Calculated properties

KLaIn2Br6 [R3] by r2SCAN+rVV10 => computed band gap 3.26 eV